Calculations on a B atom (in BCl2; bonded to 2 Cl, and to 2 O of the surface) of reacted BCl3 (split into BCl2 (on Al and O) and Cl (on Al)) on bare amorphous Al2O3 (coverage 0.90 per nm²) with r2SCAN on r2SCAN+rVV10 geometries (remark: one small patch, and a learned potential made the glass; other products may be lower) yield a Bader charge of B (ground state) of 2.20 e, a Bader charge of B (with the core hole, counting its charge) of 1.30 e and an adsorbate's gain of Bader electrons with the core hole (which overstates the charge transfer) of 0.77.
Calculations on the point defect B_{i} in cobalt monosilicide (#198) (B at its preferred site, with 3 Si and 4 Co in its coordination shell) with r2SCAN yield a Bader charge of B of -1.52 e and a Bader volume of B of 9.0 Å³.
With r2SCAN, we obtain for B on Be's site next to F on O's site in wurtzite BeO (P63mc) (charge -2, atom: B with 1 O at 1.46 Å and 4 Be at 1.90 to 2.02 Å, part of the defect) a Bader charge of B (ground state) of -0.68 e.
Calculations on a B atom (in BH4; bonded to 4 H, and to Hf of the surface) of reacted B2H6 (split into BH2 (on Hf and O) and BH4 (on Hf)) on bare monoclinic HfO2(001) (coverage 0.95 per nm²) with r2SCAN on r2SCAN+rVV10 geometries (remark: the surface is metastable, as it has a lower form; other products may be lower) yield a Bader charge of B (ground state) of 1.70 e, a Bader charge of B (with the core hole, counting its charge) of -0.19 e and an adsorbate's gain of Bader electrons with the core hole (which overstates the charge transfer) of 0.24.
With r2SCAN, we obtain for the B_{N}-Be_{B} associate in h-boron nitride (at the experimental lattice parameters, charge state +3) a Bader charge of B (mean over 2 atoms 2.9 Å from the defect's centre) of 2.21 e, a Bader charge of B (one atom 3.1 Å from the defect's centre) of 2.20 e, a Bader charge of B (mean over 2 atoms 3.5 Å from the defect's centre) of 2.20 e and a Bader charge of N (mean over 2 atoms 3.5 Å from the defect's centre) of -2.22 e.
With r2SCAN, we obtain for B at a vacancy trap on the C sublattice of vanadium aluminium carbide (#194) (B at a site neighboring 6 V) a Bader charge of B of -1.40 e and a Bader volume of B of 10.5 Å³.
With r2SCAN, we obtain for B interstitial in a-Ti38B25N37 (initially placed in the largest voids and relaxed, averaged over sites) (remark: a learned potential made the glass) a Bader charge of B (at rest) of 1.04 e, a Bader volume of B (at rest) of 6.0 Å³, a magnetic moment of B (at rest) of 0 μB and a distance from B to its nearest atom (at rest) of 1.47 Å.
With r2SCAN, we obtain for an additional B atom in a-Ti35Al15N50 (in one cell, at the most stable site, with nearby atoms N 1.52, Al 2.17, Ti 2.28, Ti 2.45, Ti 2.56, Ti 2.57, Ti 2.67 Å away) (remark: a most stable site has a host atom moved to another place, and a lower one may have been missed; a learned potential made the glass) a Bader charge of B of -0.63 e, a rough partial volume of B of 4.3 Å³, a change in the cell's magnetic moment on adding B of -0.57 μB and a largest displacement of a host atom (one of N) of 1.92 Å.
With r2SCAN, we obtain for B at a vacancy trap on the Ni sublattice of Ni2Al3 (#164) (8 Al and 3 Ni around the boron atom) a Bader charge of B of -2.06 e and a Bader volume of B of 18.7 Å³.